[HSE06 (relaxed in HSE06) + transition-state theory with r²SCAN prefactors] H at an interstitial site in amorphous In-Si oxide (In:Si = 14:1 at. ratio) (remark: a learned potential made the glass; the activation energy is too high, to judge by measurements on In-Ga-Zn oxides): standard deviation over samples of the activation energy of the defect's diffusivity at charge +1, 100 to 400 °C = 0.12 eV